Calculated properties

Crystal  System  Theory  Hf(central)–O(leaving) Wiberg index  Partial charge on the central Hf from IAO population analysis [e]  Charge of the departing O atom in the intrinsic atomic orbital basis [e]
TS3, Hf-O scission of Hf(OH)3-OHf(OH)3 (HfO2 cluster) by HF2⁻ + NH4⁺, aqueous  3 further explicit waters, etchant at 1 mol/L, its parts already together, a path on which the metal first binds the new group; at this point: Hf-O breaks  ωB97M-V/SMD//B3LYP-D4  0.11  1.78  -0.85